Relaxed structures from a DFT study of an N vacancy near the interface of HfO2 on GaN(0001)

They can include metastable forms and reference structures, such as a clean host or a free molecule. Learned potentials proposed many of the starting structures, and made any amorphous part.

A periodic cell (Ga75H4Hf36N74O73, charge +3), relaxed in r2SCAN:
262
Lattice="11.4785 0 0 -0.4415 11.47 0 0.3635 -0.1144 23.3649" pbc="T T T"
N 6.705 0.469 0.063
N 8.934 2.656 0.085
N 5.751 3.468 0.064
N 2.562 4.042 0.061
N 10.955 4.774 0.135
N 10.223 7.906 0.113
N 0.966 10.348 0.137
N 0.542 1.657 0.191
N 4.825 6.462 0.171
N 6.953 8.678 0.182
N 4.139 9.438 0.201
N 7.997 5.686 0.268
N 9.308 10.975 0.307
N 3.672 1.026 0.376
Ga 4.362 4.635 0.744
Ga 8.746 9.137 0.714
Ga 8.459 0.901 0.786
Ga 10.677 2.933 0.838
Ga 7.524 3.841 0.785
Ga 5.841 10.153 0.828
Ga 2.777 10.669 0.814
Ga 5.391 1.704 0.855
Ga 2.243 2.219 0.885
Ga 1.165 4.965 0.901
Ga 9.81 6.144 0.851
Ga 6.652 6.906 0.947
Ga 0.24 8.77 0.853
Ga 0.045 0.04 1.017
Ga 3.893 7.814 1.082
N 8.457 0.81 2.742
N 7.563 3.862 2.749
N 4.429 4.626 2.729
N 1.346 5.376 2.744
N 0.487 8.456 2.72
N 8.862 9.184 2.709
N 5.373 1.593 2.786
N 2.252 2.318 2.816
N 10.667 3.059 2.793
N 9.761 6.146 2.789
N 6.648 6.905 2.847
N 5.806 10.024 2.785
N 2.711 10.723 2.78
N 0.046 -0.002 2.899
N 3.562 7.688 2.89
Ga 6.701 0.325 3.434
Ga 3.606 1.048 3.419
Ga 8.884 2.58 3.426
Ga 5.792 3.376 3.409
Ga 2.706 4.097 3.438
Ga 7.999 5.627 3.449
Ga 1.772 7.159 3.419
Ga 10.17 7.932 3.423
Ga 7.111 8.717 3.43
Ga 9.284 10.96 3.433
Ga 0.493 1.807 3.489
Ga 11.047 4.85 3.455
Ga 4.896 6.356 3.481
Ga 4.051 9.521 3.48
Ga 0.973 10.222 3.477
N 6.696 0.278 5.367
N 3.594 1.034 5.358
N 0.491 1.801 5.412
N 8.895 2.566 5.375
N 5.798 3.35 5.351
N 2.695 4.107 5.372
N 11.085 4.859 5.388
N 8.004 5.633 5.387
N 4.903 6.394 5.397
N 1.798 7.151 5.356
N 10.205 7.925 5.364
N 7.123 8.688 5.372
N 4.039 9.452 5.397
N 0.944 10.198 5.401
N 9.315 10.963 5.372
Ga 11.521 0.008 6.022
Ga 8.454 0.778 6.028
Ga 5.367 1.55 5.982
Ga 2.268 2.306 6.006
Ga 7.569 3.841 6.011
Ga 4.471 4.605 6.015
Ga 1.369 5.371 6.035
Ga 9.768 6.143 6.038
Ga 6.676 6.912 6.033
Ga 3.57 7.667 6.023
Ga 0.481 8.419 6.044
Ga 8.88 9.191 6.046
Ga 5.811 9.964 6.027
Ga 2.712 10.726 6.03
Ga 10.651 3.077 6.056
N 5.382 1.522 7.911
N 2.277 2.297 7.939
N 4.486 4.599 7.943
N 11.533 0.011 7.963
N 8.467 0.752 7.972
N 10.671 3.074 8.017
N 7.585 3.826 7.952
N 1.377 5.362 7.986
N 9.774 6.132 7.987
N 6.673 6.904 7.98
N 3.57 7.653 7.97
N 0.48 8.407 7.987
N 8.89 9.182 7.99
N 5.803 9.939 7.961
N 2.711 10.707 7.961
Ga 5.807 3.3 8.54
Ga 6.691 0.245 8.591
Ga 3.621 1.031 8.551
Ga 0.532 1.775 8.614
Ga 8.891 2.531 8.595
Ga 2.726 4.075 8.56
Ga 7.999 5.62 8.597
Ga 4.902 6.383 8.606
Ga 1.812 7.147 8.629
Ga 4.042 9.436 8.604
Ga 0.934 10.206 8.582
Ga 11.091 4.874 8.656
Ga 10.19 7.909 8.67
Ga 7.125 8.69 8.652
Ga 9.351 10.953 8.652
N 6.704 0.219 10.528
N 3.651 1.024 10.469
N 5.819 3.274 10.459
N 2.768 4.053 10.49
N 7.981 5.603 10.54
N 0.935 10.204 10.513
N 0.571 1.775 10.588
N 8.899 2.5 10.563
N 4.88 6.374 10.567
N 1.795 7.131 10.607
N 10.183 7.898 10.627
N 7.119 8.696 10.598
N 4.032 9.431 10.553
N 9.382 10.945 10.611
N 11.105 4.873 10.661
Ga 2.379 2.282 11.129
Ga 10.679 3.045 11.081
Ga 7.552 3.799 11.053
Ga 4.532 4.546 11.117
Ga 1.469 5.29 11.141
Ga 6.672 6.91 11.141
Ga 0.465 8.459 11.145
Ga 2.709 10.731 11.074
Ga 8.447 0.682 11.158
Ga 5.408 1.512 11.155
Ga 3.565 7.672 11.189
Ga 11.58 -0.016 11.261
Ga 9.701 6.133 11.306
Ga 5.772 9.959 11.261
Ga 8.875 9.177 11.365
O 10.616 2.804 12.935
O 7.52 3.672 12.921
O 4.832 4.222 12.941
H 8.84 9.273 12.918
O 2.511 11.023 12.86
O 5.416 1.285 12.957
O 2.536 2.383 13.024
O 2.082 5.256 12.95
O 6.42 6.894 12.985
O 0.637 8.613 13.027
O 0.347 0.052 13.141
O 8.335 0.599 13.08
O 9.247 6.225 13.082
O 3.389 7.869 13.079
O 5.649 9.933 13.123
Hf 8.825 2.461 13.878
Hf 1.558 7.026 13.891
Hf 0.707 1.904 13.96
Hf 3.964 0.805 14.13
Hf 6.459 5.103 14.072
Hf 5.141 8.021 14.16
Hf 3.363 4.304 14.314
Hf 1.26 10.182 14.336
O 4.72 6.025 14.618
Hf 6.914 11.037 14.572
O 11.463 5.966 14.682
Hf 9.459 6.153 15.007
O 6.817 8.971 14.95
O 8.97 4.086 15.055
O 3.126 10.422 15.147
O 1.915 0.796 15.16
O 1.494 3.372 15.177
O 10.483 1.803 15.358
O 4.021 2.498 15.421
O 2.44 5.868 15.436
O 5.62 0.351 15.523
O 7.796 1.68 15.508
O 1.517 8.237 15.517
O 7.461 6.335 15.588
O 6.074 4.074 15.773
O -0.114 10.124 15.807
O 8.549 10.654 15.857
O 4.311 8.363 16.122
O 9.716 7.896 16.25
Hf 0.718 4.902 16.304
Hf 10.683 0.118 16.632
Hf 6.074 2.182 16.643
Hf 7.825 8.746 16.624
Hf 4.24 10.381 16.819
Hf 2.512 2.1 16.949
Hf 9.395 3.105 16.885
O 10.015 5.217 16.861
Hf 3 7.126 16.95
O 6.26 10.087 17.136
Hf 0.009 8.544 17.183
O 2.445 4.222 17.331
O 4.668 5.816 17.289
Hf 6.742 5.417 17.392
O 0.831 1.147 17.529
O 0.756 6.524 17.519
O 7.573 3.394 17.582
O 11.418 3.58 17.632
O 3.526 0.428 17.672
O 6.878 7.442 17.923
O 2.022 8.824 17.945
O 9.815 1.388 18.029
O 4.464 2.714 18.041
O 10.649 10.164 18.191
O 6.083 0.833 18.323
Hf 3.918 4.552 18.644
O 8.222 9.475 18.652
O 8.485 5.777 18.81
O 4.401 9.803 18.841
Hf 10.495 5.56 18.851
O 3.098 6.654 19.043
Hf 11.514 2.188 19.142
Hf 6.397 10.499 19.123
O 5.926 4.755 19.199
O 10.55 7.604 19.152
O 2.198 2.554 19.32
Hf 4.289 1.063 19.566
O 10.05 3.659 19.61
Hf 7.914 7.517 19.702
Hf 2.821 9.044 19.752
Hf 9.648 10.4 19.925
O 2.291 10.828 20.298
O 8.343 0.083 20.385
O 11.317 0.55 20.356
O 1.263 5.05 20.449
O 6.429 8.866 20.4
O 5.68 -0.03 20.723
O 5.513 2.424 20.676
O 3.881 4.588 20.832
Hf 2.69 6.308 20.902
O 1.389 7.843 21.006
O 9.041 8.685 20.996
Hf 6.187 4.295 21.099
O 10.056 5.849 21.099
O 7.928 3.311 21.229
O 6.819 6.407 21.186
O 3.946 7.944 21.154
O 11.203 9.82 21.22
O 11.683 2.834 21.277
Hf 2.14 3.295 21.313
Hf 10.853 7.784 21.273
Hf 7.065 1.23 21.428
O 2.916 1.463 21.435
Hf 1.364 0 21.611
Hf 9.963 3.874 21.61
Hf 5.75 8.007 21.997
H 8.28 5.786 22.634
H 3.965 0.991 22.72
H 9.767 10.878 22.659

A periodic cell (Ga75H4Hf36N74O73, charge +3), relaxed in r2SCAN:
262
Lattice="11.4785 0 0 -0.4415 11.47 0 0.3635 -0.1144 23.3649" pbc="T T T"
N 6.733 0.503 0.035
N 10.301 7.96 0.003
N 8.936 2.733 0.114
N 5.745 3.531 0.081
N 10.997 4.842 0.117
N 4.833 6.506 0.103
N 7.018 8.715 0.129
N 1.017 10.362 0.053
N 0.648 1.887 0.192
N 2.56 4.142 0.167
N 8.008 5.725 0.244
O 1.89 7.167 0.189
N 4.177 9.47 0.188
N 9.373 11.065 0.208
N 3.672 1.122 0.334
Ga 8.857 9.194 0.627
Ga 0.507 8.589 0.723
Ga 0.142 0.143 0.848
Ga 8.498 0.955 0.763
Ga 5.415 1.748 0.834
Ga 7.517 3.896 0.816
Ga 4.368 4.701 0.773
Ga 9.834 6.212 0.8
Ga 5.865 10.166 0.82
Ga 2.832 10.732 0.765
Ga 10.708 3.074 0.867
Ga 1.228 5.334 0.866
Ga 6.648 6.954 0.93
Ga 3.628 7.779 0.942
Ga 2.307 2.346 1.012
N 8.9 9.234 2.638
N 8.481 0.855 2.712
N 4.446 4.68 2.74
N 9.778 6.199 2.747
N 0.523 8.495 2.671
N 2.742 10.771 2.73
N 0.086 0.068 2.767
N 5.396 1.632 2.765
N 10.678 3.115 2.808
N 7.57 3.909 2.759
N 1.355 5.437 2.779
N 6.667 6.952 2.82
N 3.58 7.724 2.828
N 5.841 10.062 2.762
N 2.295 2.365 2.895
Ga 6.729 0.359 3.407
Ga 3.64 1.069 3.425
Ga 8.901 2.622 3.413
Ga 5.796 3.42 3.407
Ga 2.705 4.176 3.447
Ga 11.074 4.91 3.44
Ga 8.022 5.682 3.426
Ga 4.902 6.433 3.447
Ga 1.8 7.217 3.42
Ga 10.218 7.991 3.36
Ga 7.156 8.762 3.385
Ga 4.073 9.526 3.412
Ga 0.979 10.262 3.389
Ga 9.338 11.007 3.354
Ga 0.503 1.842 3.465
N 6.713 0.304 5.344
N 5.807 3.375 5.347
N 10.219 7.956 5.322
N 7.144 8.717 5.336
N 0.954 10.233 5.339
N 9.34 10.993 5.314
N 3.614 1.054 5.358
N 0.499 1.827 5.393
N 8.903 2.592 5.363
N 2.707 4.143 5.381
N 11.092 4.891 5.383
N 8.017 5.663 5.367
N 4.919 6.427 5.375
N 1.816 7.187 5.361
N 4.055 9.476 5.351
Ga 11.537 0.032 5.987
Ga 8.475 0.796 5.993
Ga 5.387 1.571 5.969
Ga 2.279 2.333 5.979
Ga 10.661 3.105 6.034
Ga 7.58 3.869 5.991
Ga 4.484 4.642 5.998
Ga 1.375 5.405 6.022
Ga 9.779 6.178 6.011
Ga 6.689 6.943 6.005
Ga 3.588 7.698 6.001
Ga 0.491 8.456 6.003
Ga 8.899 9.221 6.002
Ga 5.822 9.984 5.988
Ga 2.722 10.737 5.988
N 11.535 0.022 7.939
N 8.473 0.759 7.947
N 5.391 1.53 7.901
N 2.278 2.307 7.921
N 7.591 3.837 7.939
N 4.492 4.613 7.931
N 5.808 9.945 7.934
N 2.714 10.709 7.93
N 10.671 3.084 8.005
N 1.378 5.371 7.979
N 9.774 6.145 7.969
N 6.679 6.915 7.962
N 3.579 7.663 7.955
N 0.48 8.42 7.958
N 8.891 9.196 7.962
Ga 3.62 1.034 8.512
Ga 5.81 3.313 8.516
Ga 2.732 4.084 8.537
Ga 0.936 10.213 8.547
Ga 6.699 0.246 8.566
Ga 0.532 1.785 8.591
Ga 8.892 2.536 8.575
Ga 11.089 4.883 8.633
Ga 8.001 5.631 8.576
Ga 4.909 6.394 8.59
Ga 1.816 7.159 8.595
Ga 10.19 7.921 8.637
Ga 7.129 8.696 8.633
Ga 4.049 9.443 8.579
Ga 9.351 10.962 8.626
N 3.642 1.015 10.436
N 5.813 3.272 10.439
N 6.701 0.205 10.513
N 2.77 4.045 10.476
N 7.975 5.595 10.527
N 4.029 9.423 10.539
N 0.926 10.194 10.484
N 0.561 1.772 10.583
N 8.89 2.489 10.558
N 4.878 6.369 10.561
N 1.791 7.12 10.58
N 10.174 7.892 10.603
N 7.111 8.682 10.594
N 9.37 10.941 10.596
N 11.097 4.866 10.652
Ga 7.543 3.794 11.036
Ga 2.701 10.723 11.031
Ga 5.399 1.505 11.104
Ga 2.377 2.273 11.101
Ga 10.666 3.04 11.07
Ga 4.533 4.54 11.108
Ga 1.465 5.28 11.107
Ga 6.667 6.893 11.143
Ga 0.46 8.444 11.104
Ga 11.572 -0.029 11.227
Ga 8.434 0.671 11.156
Ga 3.554 7.663 11.168
Ga 9.692 6.128 11.284
Ga 8.871 9.17 11.346
Ga 5.766 9.947 11.258
O 2.481 11.001 12.822
O 5.384 1.272 12.906
O 10.58 2.784 12.943
O 7.482 3.632 12.908
O 4.822 4.197 12.943
O 2.06 5.206 12.936
H 8.84 9.267 12.901
O 2.522 2.341 13.011
O 6.4 6.807 13
O 0.621 8.561 12.991
O 0.326 0.014 13.12
O 8.293 0.573 13.107
O 9.226 6.196 13.066
O 3.363 7.806 13.07
O 5.633 9.896 13.128
Hf 0.693 1.863 13.913
Hf 8.79 2.436 13.864
Hf 1.503 6.96 13.878
Hf 3.973 0.75 14.077
Hf 6.44 5.042 14.118
Hf 5.108 7.955 14.143
Hf 3.337 4.272 14.295
Hf 1.244 10.121 14.281
O 4.693 5.963 14.65
Hf 6.925 10.944 14.606
O 11.412 5.888 14.681
O 6.834 8.887 14.91
Hf 9.401 6.108 14.989
O 8.807 4.055 15.058
O 3.114 10.349 15.083
O 1.873 0.751 15.165
O 1.473 3.312 15.155
O 10.464 1.785 15.377
O 4.052 2.439 15.393
O 2.386 5.801 15.437
O 5.619 0.298 15.472
O 1.449 8.186 15.471
O 7.785 1.675 15.58
O 7.408 6.333 15.685
O -0.113 10.094 15.767
O 5.992 4.058 15.853
O 8.594 10.602 15.863
O 4.272 8.254 16.083
O 9.696 7.843 16.218
Hf 0.661 4.806 16.307
Hf 10.698 0.079 16.602
Hf 6.028 2.13 16.629
Hf 7.774 8.595 16.613
Hf 4.226 10.278 16.75
Hf 2.531 2.012 16.849
O 9.952 5.139 16.793
Hf 9.283 3.007 16.89
Hf 2.957 7.023 16.974
O 6.282 10.068 17.034
Hf -0.001 8.49 17.116
O 2.359 4.083 17.322
O 4.483 5.767 17.439
Hf 6.565 5.371 17.506
O 0.727 6.453 17.495
O 3.587 0.341 17.583
O 7.486 3.339 17.636
O 0.932 1.202 17.733
O 11.27 3.534 17.679
O 2.033 8.751 17.856
O 6.836 7.419 18.041
O 9.835 1.278 18.085
O 10.686 10.121 18.13
O 4.216 2.631 18.208
O 6.109 0.804 18.292
O 8.228 9.432 18.583
O 8.343 5.699 18.748
O 4.486 9.583 18.732
Hf 10.314 5.483 18.758
Hf 3.618 4.498 18.867
O 10.412 7.5 19.095
Hf 6.392 10.399 19.061
Hf 11.487 2.248 19.26
O 5.707 4.656 19.279
O 2.94 6.609 19.337
Hf 4.41 0.967 19.535
O 1.773 3.364 19.711
O 9.968 3.676 19.664
Hf 2.858 8.863 19.659
Hf 8.033 7.48 19.761
Hf 9.559 10.501 19.753
O 2.726 10.806 20.139
O 8.347 0.121 20.275
O 11.508 0.245 20.467
O 6.598 8.869 20.459
O 5.336 11.352 20.662
O 5.465 2.346 20.784
O 0.999 9.038 20.785
O 3.749 4.559 21.032
O 9.752 5.937 21.023
O 9.412 8.94 20.953
O 2.742 1.413 21.225
O 7.85 3.297 21.233
Hf 6.093 4.279 21.189
O 0.985 6.157 21.179
O 6.819 6.402 21.156
Hf 11.01 7.589 21.208
O 3.888 8.016 21.251
Hf 7.083 1.21 21.408
O 11.412 2.777 21.36
Hf 1.241 11.067 21.399
Hf 2.877 6.31 21.469
Hf 1.885 3.101 21.738
Hf 9.811 3.934 21.689
Hf 5.799 8.062 22.052
H 8.249 5.839 22.617
H 9.757 11.03 22.557
H 3.969 1.113 22.686

A periodic cell (Ga75H4Hf36N74O73, charge +4, net moment 1 μB), relaxed in r2SCAN:
262
Lattice="11.4785 0 0 -0.4415 11.47 0 0.3635 -0.1144 23.3649" pbc="T T T"
N 6.745 0.469 0.045
N 10.307 7.922 0.031
N 1 10.345 0.027
N 0.649 1.815 0.121
N 8.989 2.709 0.127
N 5.791 3.504 0.079
N 2.605 4.157 0.106
N 11.128 4.81 0.082
N 7.032 8.685 0.15
N 3.679 1.101 0.25
N 8.068 5.684 0.216
N 4.902 6.501 0.193
O 1.905 7.094 0.25
N 4.181 9.435 0.16
N 9.375 11.033 0.221
Ga 0.513 8.575 0.717
Ga 8.852 9.161 0.651
Ga 2.829 10.7 0.702
Ga 8.506 0.934 0.769
Ga 5.431 1.73 0.817
Ga 7.546 3.867 0.813
Ga 4.441 4.687 0.755
Ga 9.89 6.157 0.779
Ga 5.869 10.127 0.811
Ga 0.136 0.086 0.886
Ga 10.73 3.056 0.868
Ga 2.336 2.313 0.958
Ga 1.295 5.296 0.951
Ga 6.701 6.928 0.958
Ga 3.681 7.768 0.975
N 8.498 0.833 2.718
N 5.404 1.609 2.748
N 4.471 4.655 2.737
N 9.816 6.159 2.732
N 0.545 8.472 2.668
N 8.92 9.211 2.653
N 2.755 10.754 2.692
N 0.101 0.048 2.786
N 2.31 2.346 2.841
N 10.711 3.093 2.801
N 7.599 3.884 2.759
N 1.391 5.407 2.832
N 6.708 6.925 2.845
N 5.854 10.038 2.76
N 3.602 7.709 2.853
Ga 6.739 0.337 3.4
Ga 3.653 1.044 3.405
Ga 8.925 2.598 3.414
Ga 5.82 3.395 3.399
Ga 8.058 5.652 3.432
Ga 4.93 6.408 3.448
Ga 1.824 7.205 3.436
Ga 10.24 7.961 3.356
Ga 7.171 8.743 3.394
Ga 4.085 9.52 3.412
Ga 1.005 10.238 3.388
Ga 9.349 10.983 3.369
Ga 0.532 1.823 3.466
Ga 2.747 4.14 3.457
Ga 11.1 4.883 3.46
N 6.725 0.289 5.341
N 3.625 1.039 5.343
N 5.825 3.356 5.344
N 10.237 7.934 5.321
N 7.158 8.704 5.343
N 0.972 10.215 5.339
N 9.357 10.975 5.324
N 0.524 1.811 5.391
N 8.926 2.574 5.366
N 2.728 4.116 5.387
N 11.111 4.871 5.395
N 8.04 5.642 5.374
N 4.934 6.41 5.379
N 1.831 7.171 5.374
N 4.066 9.468 5.354
Ga 11.557 0.014 5.988
Ga 8.487 0.778 5.991
Ga 5.396 1.555 5.962
Ga 2.3 2.313 5.989
Ga 10.682 3.085 6.038
Ga 7.597 3.85 5.99
Ga 4.503 4.624 5.998
Ga 1.397 5.386 6.026
Ga 9.799 6.162 6.018
Ga 6.707 6.926 5.998
Ga 3.604 7.686 5.999
Ga 0.505 8.44 6.01
Ga 8.916 9.2 6.003
Ga 5.834 9.971 5.989
Ga 2.735 10.726 5.992
N 11.553 0.009 7.942
N 8.482 0.744 7.948
N 5.394 1.518 7.901
N 2.295 2.295 7.932
N 7.599 3.822 7.945
N 4.501 4.603 7.935
N 5.817 9.936 7.94
N 2.722 10.703 7.938
N 10.691 3.07 8.009
N 1.393 5.359 7.986
N 9.789 6.133 7.976
N 6.691 6.907 7.956
N 3.587 7.656 7.956
N 0.492 8.409 7.968
N 8.907 9.18 7.964
Ga 3.631 1.022 8.53
Ga 5.812 3.299 8.514
Ga 2.743 4.073 8.544
Ga 6.703 0.24 8.561
Ga 0.551 1.77 8.595
Ga 8.911 2.521 8.56
Ga 11.103 4.873 8.634
Ga 8.011 5.624 8.565
Ga 4.92 6.389 8.575
Ga 1.826 7.147 8.6
Ga 10.204 7.909 8.647
Ga 7.141 8.686 8.624
Ga 4.054 9.435 8.578
Ga 0.948 10.201 8.562
Ga 9.368 10.947 8.618
N 5.804 3.265 10.449
N 6.7 0.209 10.517
N 3.648 1.008 10.462
N 8.91 2.48 10.546
N 2.776 4.041 10.494
N 7.973 5.594 10.518
N 4.884 6.374 10.545
N 4.027 9.418 10.542
N 0.934 10.183 10.505
N 0.582 1.763 10.592
N 1.798 7.111 10.593
N 10.183 7.881 10.619
N 7.12 8.679 10.593
N 9.386 10.93 10.589
N 11.103 4.863 10.656
Ga 7.554 3.783 10.979
Ga 8.449 0.661 11.118
Ga 5.401 1.5 11.135
Ga 2.389 2.272 11.121
Ga 10.688 3.035 11.057
Ga 4.538 4.56 11.093
Ga 1.467 5.275 11.124
Ga 6.665 6.892 11.134
Ga 0.469 8.431 11.128
Ga 2.704 10.717 11.056
Ga 11.58 -0.033 11.238
Ga 3.56 7.656 11.165
Ga 5.77 9.942 11.223
Ga 9.689 6.116 11.283
Ga 8.881 9.166 11.346
O 7.493 3.59 12.844
O 10.62 2.798 12.932
H 8.845 9.268 12.902
O 2.484 11.003 12.855
O 5.352 1.314 12.95
O 4.844 4.317 12.963
O 2.066 5.178 12.964
O 6.348 6.82 13.001
O 0.644 8.541 13.024
O 0.328 0.03 13.137
O 8.313 0.568 13.065
O 2.552 2.372 13.067
O 9.16 6.164 13.06
O 3.391 7.785 13.075
O 5.605 9.906 13.106
Hf 8.825 2.425 13.797
Hf 1.549 6.95 13.908
Hf 0.701 1.864 13.958
Hf 3.944 0.749 14.129
Hf 6.612 5.01 14.077
Hf 5.15 8.074 14.104
Hf 3.309 4.201 14.315
Hf 1.239 10.116 14.318
O 4.702 5.91 14.584
Hf 6.936 10.992 14.579
O 11.446 5.888 14.683
O 6.864 8.941 14.89
O 8.749 4.078 14.975
Hf 9.451 6.156 14.98
O 3.099 10.355 15.13
O 1.836 0.731 15.201
O 1.499 3.291 15.258
O 10.457 1.819 15.352
O 5.611 0.277 15.468
O 7.771 1.641 15.479
O 4.029 2.419 15.515
O 2.432 5.741 15.48
O 1.5 8.159 15.514
O 7.421 6.318 15.591
O 6.015 4.015 15.717
O -0.141 10.053 15.778
O 8.574 10.637 15.845
O 4.318 8.269 16.054
O 9.673 7.859 16.203
Hf 0.681 4.823 16.377
Hf 10.684 0.058 16.576
Hf 6.085 2.093 16.563
Hf 7.766 8.636 16.616
O 9.959 5.122 16.736
Hf 9.287 3.078 16.791
Hf 4.211 10.312 16.812
Hf 2.495 2.058 16.984
Hf 2.955 7.092 16.967
O 6.26 10.064 17.074
Hf -0.025 8.486 17.195
O 4.528 5.673 17.252
Hf 6.573 5.355 17.381
O 7.496 3.323 17.518
O 0.691 6.478 17.509
O 2.253 4.104 17.575
O 3.477 0.324 17.654
O 0.807 1.25 17.745
O 11.254 3.603 17.783
O 6.774 7.386 17.907
O 1.948 8.8 17.931
O 9.658 1.312 17.954
O 10.61 10.164 18.131
O 5.988 0.818 18.24
O 3.92 2.626 18.498
O 8.2 9.385 18.603
O 8.346 5.702 18.706
Hf 10.299 5.459 18.786
O 4.393 9.637 18.777
Hf 3.723 4.693 18.923
O 3.131 6.726 19.017
O 10.375 7.534 19.05
O 5.817 4.54 19.111
Hf 6.371 10.397 19.097
Hf 11.079 2.071 19.176
Hf 4.275 0.912 19.58
O 9.728 3.61 19.586
Hf 7.908 7.464 19.674
Hf 2.852 8.731 19.735
Hf 9.622 10.274 19.887
O 8.337 -0.015 20.308
O 11.202 0.457 20.437
O 6.426 8.771 20.366
O 2.527 10.644 20.406
O 1.915 4.684 20.549
O 5.281 11.316 20.659
O 5.43 2.295 20.807
O 2.497 1.609 20.855
O 1.399 7.499 20.924
O 11.39 9.637 20.884
O 4.293 4.985 21.033
O 10.131 5.771 20.97
O 9.067 8.628 20.996
Hf 6.146 4.228 21.067
O 11.393 2.857 21.163
O 7.883 3.105 21.248
O 6.933 6.33 21.164
Hf 10.886 7.677 21.235
O 3.966 7.803 21.236
Hf 7.065 1.13 21.408
Hf 0.988 11.239 21.444
Hf 9.75 3.854 21.631
Hf 2.801 6.219 21.63
Hf 1.745 3.156 21.825
Hf 5.822 7.952 22.051
H 4.045 1.108 22.602
H 8.234 5.828 22.605
H 9.755 11.015 22.571
